Calculated properties

Compound; Space group; Functional; Shear modulus μ [GPa]; Elastic modulus (E) [GPa]
Ir3Pd13Sb16; P-3m1; r²SCAN; 37; 101
HfNb4Si2Sb; No. 12; r²SCAN; 108; 269
Ca9ReO9; P4/nmm; r²SCAN; 83; 202
FeSi-type PtAl; -; r²SCAN; 84; 220
Zr6CN5; No. 12; r²SCAN; 164; 405
Na8Al6Si6O25; No. 195; r²SCAN; 28; 68
Ca2MgO3; No. 164; r²SCAN; 83; 205
Mn3Al; I4/mmm; r²SCAN; 72; 174
LaAuAl3; No. 107; r²SCAN; 54; 135
K2Ra2BaO4; C2/m; r²SCAN; 18; 47
rock-salt scandium monophosphide; No. 225; r²SCAN+rVV10; 71; 174
YCu2; No. 191; r²SCAN; 21; 58
Ba11Au12Bi12; No. 182; r²SCAN; 22; 55
Pd4InAl; No. 31; r²SCAN+rVV10; 46; 126
TiTa6V12WS38; No. 143; r²SCAN; 31; 76
MgInF3; No. 221; r²SCAN; 39; 100